Simulation summary

With PW6B95-D3(BJ)//ωB97X-D3(BJ), we obtain for the product complex of the gas-phase ligand exchange Ni(tmeda)Cl2 + SiH2I2 → Ni(tmeda)ClI + SiH2ClI (triplet; tmeda: tetramethylethylenediamine) (remark: not checked against measurements) a ΔH(298 K) relative to separated reactants of -58.4 kJ/mol.